Computed values

Formula & Symmetry & Case & Functional & Remark & ΔE (vs. Pm$\bar{3}$m phase) [meV/atom] \\
\hline
YAlO3 & Pnma & - & SCAN & doubtful: it includes the strain energy of another functional's geometry & -117.3 \\
cubic lead(II) titanate & - & Pmmm initial structure & DFT-PBEsol & - & 0.00 \\
lead hafnium oxide & No. 38 & - & SevenNet-0 (machine-learned potential) & - & -29.63 \\